Computed values

With HSE06 on r2SCAN geometries, we obtain for an O atom (bonded to 3 In and 1 Ga; 2.95 Å from the defect) at an O vacancy (charge 0; the missing O was bonded to 2 In and 1 Zn; nearest metals Zn at 1.6 Å, In at 1.9 Å, In at 1.9 Å, Ga at 3.3 Å and Zn at 3.6 Å) in a-InGaZnO4 cooled at a rate of 3 × 10¹² K/s (remark: such values missed their lab check; a learned potential made the glass) an electric quadrupole coupling constant C_Q of the O-17 nucleus of 1.66 MHz.